First-principles data

formula  symmetry  method  result
strontium zinc oxide (SrZnO2)  #152  r²SCAN  B/G 3.12; longitudinal wave velocity 5.38 km/s; transverse wave speed cT 2.55 km/s; mean acoustic wave velocity 2.87 km/s; ΘD 345 K; minimal lattice thermal conductivity (k_min) 0.95 W m-1 K-1
Zr2CuGe2  C2/m  r²SCAN  DOS at EF 0.44 per eV per atom
LaMn5P3  #63  r²SCAN  max. atomic-sphere spin moment ms 3.22 μ_B; average spin splitting in the highest 1 eV of occupied states 0.021 eV; average spin splitting within 1 eV above the conduction band minimum 0.021 eV; highest degree of spin polarisation of an electric current 15 %; energy by which the best altermagnetic configuration is favored over the best non-altermagnetic one 2.0 meV per magnetic atom
Gd8CrTe13Cl  #36  r²SCAN+rVV10  DOS at EF 0.029 per eV per atom
Cu2MnSnSe3S  #8  r²SCAN  average Bader charge of Cu 0.46 e; average Bader charge of Mn 1.13 e; average Bader charge of Sn 1.29 e; average Bader charge of Se -0.79 e; average Bader charge of S -0.95 e
La2MgPd3Si4  #115  r²SCAN  stiffness coefficient c11 189 GPa; stiffness coefficient c12 57.3 GPa; stiffness coefficient c13 85.9 GPa; stiffness coefficient c33 166 GPa; stiffness coefficient c44 68.5 GPa; stiffness coefficient c66 43.8 GPa
Ca3PtZn3  #12  r²SCAN  average Bader charge of Ca 1.34 e; average Bader charge of Pt -1.69 e; average Bader charge of Zn -0.78 e
BaAu2Al3  #12  r²SCAN  unscreened Drude plasma frequency ħω_p 4.22 eV; minimum principal-axis bare plasma energy ħω_p,min 2.26 eV; position of the lowest plasmon resonance 11.31 eV; negative of the ratio of the real to the imaginary part of the permittivity at 633 nm 0.44; opaque-surface solar absorptance α_sol 35 %; VLT (10 nm film) 26 %
BiZn2ScO6  #146  HSE  calculated E_gap 2.92 eV
sodium hexachlorohafnate (Na2HfCl6)  #148  r²SCAN+rVV10  magnitude of CQ(Hf) 156 MHz; Hf NQR frequency ν_NQR (highest line) 33.5 MHz; Vzz(Cl) 5.55 ×10²¹ V/m²; Cl quadrupolar asymmetry parameter ηQ 0.06; magnitude of CQ(Cl) 11.0 MHz; Cl NQR frequency ν_NQR (highest line) 5.49 MHz
MgZr4Te8  #12  HSE  calculated E_gap 0.00 eV
La2YAg5  I4/mmm  r²SCAN  number of electrons in occupied 5d states per La atom 2.4; occupied La 5d band center relative to the Fermi level -1.67 eV; number of electrons in occupied 4f states per La atom 0.1; occupied La 4f band center relative to the Fermi level -1.83 eV; number of electrons in occupied 4d states per Y atom 2.2; occupied Y 4d band center relative to the Fermi level -1.97 eV
LaRh6Si3Sb  P-6m2  r²SCAN  interband contribution to ε2 at 3 eV 14; interband contribution to ε2 at 5 eV 8.9
C19H10O3  #2  r²SCAN+rVV10  closest C–H contact distance 1.08 Å; closest C–O contact distance 1.23 Å; shortest C–C distance 1.35 Å
TiNiPt6  #123  r²SCAN  formation energy per atom -0.53 eV atom⁻¹
Rh4Si3As  #6  r²SCAN  mean atomic volume 14.3 Å3/atom